First-principles data

Al₃PN₂ in Cmc2₁, #36 / SCAN (remark: doubtful: it includes the strain energy of another functional's geometry) / formation energy: -1.24 eV/atom